Simulation summary

With r2SCAN+rVV10, we obtain for the reaction Hf(CH3COO)3* + F* → Hf vacancy + HfF(CH3COO)3(g) at a top Hf atom (originally bonded to 6 F) on (100)-oriented HfF4 surface (1.52 nm^2 surface supercell) (remark: not checked against measurements) a desorption energy of the etch product of 5.48 eV.